Calculated properties

ML CuInP$_{2}$S$_{6}$ (CuInP$_{2}$S$_{6}$ prototype) (initially polar structure relaxed under -1% biaxial strain, P pointing up) was studied in PBEsol with spin-orbit coupling (remark: not checked against measurements), where its valence band maximum relative to the vacuum above (at Γ) equals -5.725 eV and its conduction band minimum relative to the vacuum above (at Γ) equals -3.968 eV.
a 5-layer stack of BN in Ab Ba Ac Ba Ab stacking (site order: bottom to top, uppercase = anion) was studied in r²SCAN+rVV10 (remark: not checked against measurements), where its valence band maximum relative to the vacuum above (at 0.95 of the way from Γ to K) equals -6.093 eV, its share of the valence band maximum on layer 1 from the bottom equals 32 %, its share of the valence band maximum on layer 2 from the bottom equals 18 %, its share of the valence band maximum on layer 3 from the bottom equals 0.00 %, its share of the valence band maximum on layer 4 from the bottom equals 18 % and its share of the valence band maximum on layer 5 from the bottom equals 32 %.
MoSe$_{2}$ (5 ML, layer sequence AbA BcB AbA BcB AbA) (site order: bottom to top, uppercase = anion) was studied in DFT (LDA) (remark: not checked against measurements), where its valence band maximum relative to the vacuum above equals -5.138 eV and its conduction band minimum relative to the vacuum above equals -4.315 eV.
Within DFT (LDA), an antiparallel bilayer of SnS2 in AbC AcB stacking (sites lettered from the bottom, anions in capitals) (remark: not checked against measurements) is found to have a valence band maximum relative to the vacuum above of -6.807 eV and a conduction band minimum relative to the vacuum above of -5.503 eV.
4-layer WS$_{2}$ with AbA BaB AcA CaC stacking (site order: bottom to top, uppercase = anion) was studied in optB86b-vdW (remark: not checked against measurements), where its valence band maximum relative to the vacuum above equals -5.382 eV and its conduction band minimum relative to the vacuum above equals -4.246 eV.
a 4-layer-thick MoS$_{2}$ nanosheet with AbA-CaC-BcB-CbC stacking order (site order: bottom to top, uppercase = anion) was studied in rev-vdW-DF2 (remark: not checked against measurements), where its valence band maximum relative to the vacuum above equals -5.501 eV and its conduction band minimum relative to the vacuum above equals -4.540 eV.
Within r²SCAN+rVV10, an antiparallel bilayer of WSe2 in AbA BaB stacking (site order: bottom to top, uppercase = anion) (remark: not checked against measurements) is found to have a valence band maximum relative to the vacuum above (at Γ) of -5.227 eV, a share of the valence band maximum on layer 1 from the bottom of 50 %, a share of the valence band maximum on layer 2 from the bottom of 50 %, a conduction band minimum relative to the vacuum above (at 0.53 of the way from Γ to K) of -3.707 eV, a share of the conduction band minimum on layer 1 from the bottom of 50 % and a share of the conduction band minimum on layer 2 from the bottom of 50 %.
Within r²SCAN+rVV10, an α-In$_{2}$Se$_{3}$-type Ga$_{2}$S$_{3}$ monolayer (relaxed from a polar start, fourfold metal below and sixfold above) (remark: not checked against measurements) is found to have a valence band maximum relative to the vacuum above (at 0.31 of the way from Γ to M) of -7.158 eV and a conduction band minimum relative to the vacuum above (at M) of -4.978 eV.
a parallel bilayer of H-MoTe2 in AbA BcB stacking (at -1% biaxial strain, sites lettered from the bottom, anions in capitals) was studied in r²SCAN+rVV10 (remark: not checked against measurements), where its valence band maximum relative to the vacuum above (at K) equals -5.030 eV, its share of the valence band maximum on layer 1 from the bottom equals 1 %, its share of the valence band maximum on layer 2 from the bottom equals 99 %, its conduction band minimum relative to the vacuum above (at 0.60 of the way from Γ to K) equals -3.889 eV, its share of the conduction band minimum on layer 1 from the bottom equals 59 % and its share of the conduction band minimum on layer 2 from the bottom equals 41 %.
Within HSE06 on r²SCAN+rVV10 geometries, 1L α-In$_{2}$Se$_{3}$ (subjected to -4% biaxial strain, after structural optimization of a polar input geometry, tetracoordinate metal beneath hexacoordinate metal) (remark: not checked against measurements; another form is lower than the polar one) is found to have a valence band maximum relative to the vacuum above (at 0.12 of the way from Γ to M) of -6.640 eV and a conduction band minimum relative to the vacuum above (at Γ) of -5.062 eV.
bilayer WS$_{2}$ on monolayer MoS$_{2}$ with the stacking sequence AbA/CaC/AbA (registry given bottom first, anions in caps, strained to a shared lattice constant a) was studied in rev-vdW-DF2 with spin-orbit coupling (remark: not checked against measurements), where its valence band maximum relative to the vacuum above (at Γ) equals -5.477 eV, its share of the valence band maximum on layer 1 from the bottom equals 16 %, its share of the valence band maximum on layer 2 from the bottom equals 58 %, its share of the valence band maximum on layer 3 from the bottom equals 26 %, its conduction band minimum relative to the vacuum above (at 0.53 of the way from Γ to K) equals -4.427 eV and its share of the conduction band minimum on layer 1 from the bottom equals 40 %.
Within optB86b-vdW, a 4-layer stack of InSe in AbbA CaaC AbbA BccB stacking (site order: bottom to top, uppercase = anion) (remark: not checked against measurements) is found to have a valence band maximum relative to the vacuum above of -5.608 eV and a conduction band minimum relative to the vacuum above of -4.933 eV.